Calculated properties

Compound  Symmetry  System  Method  Remark  Result  measured
orthorhombic antimony triselenide  Pnma  two-dimensional structure, thickness 1 layer  PBE0@PBE  -  electron affinity 3.85 eV  Sb2Se3 (Pnma): electron affinity = 4.15 eV
orthorhombic Co4SiV  Pmc21  -  PET-OMat-S (machine-learned potential)  -  formation energy -0.31 eV per atom  -
Mg2YLu3  C2  -  DFT-PBEsol  -  density 6.857 g/cm³; mean distance to the nearest neighbour 3.306 Å; lattice constant a 10.10 Å; lattice constant b 5.775 Å; lattice constant c 6.457 Å; β of the conventional cell 121.6 °  -
trigonal Ga5AlN4P2  P3m1  neutral v(Ga) defect (site 2 of 5), 36 atoms per supercell  DFT-PBE  -  mean outward shift of the defect site's first shell of neighbours 0.251 Å; largest shift of a host atom 0.298 Å  -
monoclinic BaNCSCl  P21/m  As(C) defect, x_As = 25%  HSE06@PBE  doubtful  calculated widest gap near the Fermi level 1.690 eV  -
Te  C2  -  r2SCAN+D3(BJ)  -  lattice constant a 7.760 Å; lattice constant b 4.482 Å; lattice constant c 5.931 Å; density 6.163 g/cm³; mean distance to the nearest neighbour 2.843 Å; mean distance from Te to its 2 nearest neighbours 2.844 Å  Te (hexagonal-rhombohedral, P3121): density = 6.24 g/cm³ (293 K)
rocksalt scandium bismuthide  Fm-3m  -  SevenNet-0 (machine-learned potential)  -  volume 27.6 Å³ per atom  -
rocksalt rubidium bromide  Fm-3m  -  PBE0@PBE  -  calculated smallest direct gap 6.256 eV  band gap = 7.4 eV (rocksalt)
rutile tin dioxide  P42/mnm  -  vdW-DF-cx  -  calculated band gap 1.05 eV  band gap = 3.7 eV (rutile, 0 K)
trigonal InGa3Te2S2  P3m1  neutral v(Ga) defect (site 2 of 3), 32 atoms per supercell  DFT (LDA)  -  calculated widest gap near the Fermi level 0.310 eV; calculated gap between filled and empty levels 0.000 eV  -
Al6As4BiSb  C222  -  LAK  -  calculated band gap 1.48 eV  -
orthorhombic IrCo2Ni  Pmmm  -  DFT-r2SCAN  not the ground state  calculated band gap 0.00 eV  -